formula & space group & functional & formation enthalpy [eV/atom] & lab value \\
\hline
Ti₂SiAsTe₂ & P4̄m2 & rev-vdW-DF2 & -0.65 & - \\
Hf₂S₃ & R3m & r2SCAN & -1.61 & - \\
PbIF (lead fluoroiodide) & Pnma & r²SCAN+rVV10 & -1.67 & - \\
FeYSi & P4/nmm & r2SCAN & -0.55 & - \\
Re₄LaSi₂ & Cmmm & r2SCAN & -0.46 & - \\
PdCs₂I₄ & P4/mmm & r²SCAN+rVV10 & -1.11 & - \\
antifluorite diberyllium boride & - & PBEsol & 0.05 & formation enthalpy = -16.7 kcal/mol (298 K) \\
Lu2W3Os & R-3m & r2SCAN & -0.10 & - \\